At the optB88-vdW//r2SCAN+rVV10 level, the reaction C4H9O2* + H2O → C4H10O2 + OH* at a full inhibitor layer of butanal (bound by butanal + H* → C4H9O*; 3.0 per nm²) on m-ZrO2(-111) hydroxylated with 4.5 bridging OH nm⁻² (1.33 nm² supercell) (remark: r2SCAN+rVV10 missed its lab check on layers' densities and losses) shows a reaction energy (from the separated reactants to the adsorbed products) of -0.15 eV, a reaction energy (from the separated reactants to the separated products) of 1.47 eV, a reaction energy (from the separated reactants to the separated products, with the surface annealed) of 1.27 eV and a desorption energy of the gaseous product of 1.62 eV. According to r2SCAN+rVV10, the reaction Si-O + NH3 → Si-NH2 + H-O of one molecule with one Si-O bond in FSG dielectric (SiOF) with [F] = 7 at.% (Si36F8O68) (one bond chosen as representative, 1.62 Å long, coordination 4 O at the attacked Si and 2 Si at the leaving O, angle at that O 142°) (remark: this method missed its lab check on reaction energies; the glass is a bond-switching model) has a reaction energy (from the free gas and the empty glass, negative if favourable) of 0.83 eV.